Simulation summary

trigonal VSn₂S₆ (P3̄m1, no. 164), +2% biaxial strain in the (0001) plane by r2SCAN+D3(BJ) -> density of electronic states g(E) within roughly 0.2 eV on either side of the Fermi level 0.337 states/eV per atom, spin polarisation of the electronic states near the Fermi level 90.83 %, maximum atom-resolved spin moment 1.379 Bohr magnetons
ZrMoN2 (P-3m1), at 7.5 GPa by LDA -> density of electronic states g(E) within roughly 0.2 eV on either side of the Fermi level 0.301 states/eV per atom
tetragonal W₆RhPt (P4/mmm, no. 123) by r2SCAN -> density of electronic states g(E) within roughly 0.2 eV on either side of the Fermi level 0.830 states/eV per atom
B2 MgAg, at 8 GPa by SCAN -> density of electronic states g(E) within roughly 0.2 eV on either side of the Fermi level 0.252 states/eV per atom, average Fermi velocity 13.69 10⁵ m/s
hexagonal TiReS₂Te₂ (P6̄m2, no. 187) by LDA -> density of electronic states g(E) within roughly 0.2 eV on either side of the Fermi level 0.845 states/eV per atom, spin polarisation of the electronic states near the Fermi level 3.01 %, maximum atom-resolved spin moment 0.067 Bohr magnetons
tetragonal NbPtAl₂ (I4̄m2, no. 119) by r2SCAN -> density of electronic states g(E) within roughly 0.2 eV on either side of the Fermi level 0.750 states/eV per atom, average Fermi velocity 3.501 10⁵ m/s
D023 HfAl₃, +1% biaxial strain in the (110) plane by r2SCAN -> density of electronic states g(E) within roughly 0.2 eV on either side of the Fermi level 0.264 states/eV per atom, strain energy E_s 2.908 meV per atom, mean in-plane stress (negative in compression) 2.726 GPa
monoclinic W₃Ti₂Si₄ (C2/m, no. 12) by PBE -> density of electronic states g(E) within roughly 0.2 eV on either side of the Fermi level 0.547 states/eV per atom
orthorhombic ZrTa₂TiSi₄ (Pmmm, no. 47), at 6 GPa by PBEsol -> density of electronic states g(E) within roughly 0.2 eV on either side of the Fermi level 0.470 states/eV per atom
rhombohedral RuNiSi₄ (R3̄m, no. 166) by PBE -> density of electronic states g(E) within roughly 0.2 eV on either side of the Fermi level 0.344 states/eV per atom
monoclinic ordered Zr₀.₄Ti₀.₆N (C2/m, no. 12), +1.5% biaxial strain in the (001) plane, other dimensions held by PBE -> density of electronic states g(E) within roughly 0.2 eV on either side of the Fermi level 0.439 states/eV per atom, strain energy E_s 8.496 meV per atom, mean in-plane stress (negative in compression) 8.382 GPa
trigonal TiTaC (P3m1, no. 156) by PBE -> density of electronic states g(E) within roughly 0.2 eV on either side of the Fermi level 0.998 states/eV per atom, average Fermi velocity 2.595 10⁵ m/s
hexagonal AuNi₂Sn (P6̄m2, no. 187), on the lattice of AuCu2Sn by PBEsol -> density of electronic states g(E) within roughly 0.2 eV on either side of the Fermi level 0.640 states/eV per atom, average Fermi velocity 3.906 10⁵ m/s
hexagonal SrGa₂ (P6/mmm, no. 191) by rSCAN -> density of electronic states g(E) within roughly 0.2 eV on either side of the Fermi level 0.393 states/eV per atom, average Fermi velocity 5.993 10⁵ m/s
TaMoC2 (Pmm2), on the lattice of WMoC2 by r2SCAN -> density of electronic states g(E) within roughly 0.2 eV on either side of the Fermi level 0.565 states/eV per atom, average Fermi velocity 4.033 10⁵ m/s
TiAl3O6 (R3) by r2SCAN -> density of electronic states g(E) within roughly 0.2 eV on either side of the Fermi level 0.418 states/eV per atom, spin polarisation of the electronic states near the Fermi level 100 %, maximum atom-resolved spin moment 0.699 Bohr magnetons
monoclinic HfTiNi₂Si₄ (Pm, no. 6), -1% uniaxial strain along [100] by PBEsol (remark: doubtful: the k-mesh, or the interpolation on it, may be too coarse) -> density of electronic states g(E) within roughly 0.2 eV on either side of the Fermi level 0.577 states/eV per atom
hexagonal WReSe₄ (P6̄m2, no. 187) by SCAN -> density of electronic states g(E) within roughly 0.2 eV on either side of the Fermi level 0.382 states/eV per atom, spin polarisation of the electronic states near the Fermi level 73.48 %, maximum atom-resolved spin moment 0.786 Bohr magnetons
tetragonal CoRuAl₂ (P4/mmm, no. 123), +3% uniaxial strain along [001], other dimensions held by PBE -> density of electronic states g(E) within roughly 0.2 eV on either side of the Fermi level 0.565 states/eV per atom, average Fermi velocity 3.902 10⁵ m/s, strain energy E_s 10.45 meV per atom, σ (uniaxial, tension positive) 8.583 GPa
orthorhombic Co₃Ni₂Ge₂Si₃ (Cmmm, no. 65) by LDA -> density of electronic states g(E) within roughly 0.2 eV on either side of the Fermi level 0.737 states/eV per atom, spin polarisation of the electronic states near the Fermi level -8.93 %, maximum atom-resolved spin moment 0.200 Bohr magnetons
MnMoH (P3m1) by r2SCAN -> density of electronic states g(E) within roughly 0.2 eV on either side of the Fermi level 0.692 states/eV per atom, average Fermi velocity 2.925 10⁵ m/s
AgAuCd2Bi2 (R3m), +0.5% biaxial strain in the (0001) plane by PBE -> density of electronic states g(E) within roughly 0.2 eV on either side of the Fermi level 0.365 states/eV per atom, strain energy E_s 0.186 meV per atom, mean in-plane stress (negative in compression) 0.298 GPa
rhombohedral PtTe (R3̄m, no. 166), -1.2% biaxial strain in the (10-10) plane by LDA -> density of electronic states g(E) within roughly 0.2 eV on either side of the Fermi level 0.467 states/eV per atom, average Fermi velocity 8.130 10⁵ m/s
tetragonal ordered In₀.₅Ga₀.₅Se (P4/mmm, no. 123) by WC -> density of electronic states g(E) within roughly 0.2 eV on either side of the Fermi level 0.409 states/eV per atom, average Fermi velocity 7.788 10⁵ m/s